Calculated properties

PBEsol gives diffusion of the Si vacancy along the (114)[1-10] symmetric tilt grain boundary in C11b WSi2 (remark: not checked against measurements) a migration barrier in the easiest direction minus the bulk's, plus the segregation energy of -1.97 eV.
r²SCAN predicts that diffusion of the Si self-interstitial along the (103)[010] symmetric tilt grain boundary in C11b MoSi2 (remark: not checked against measurements) has a migration barrier in the easiest direction minus the bulk's, plus the segregation energy of -0.07 eV.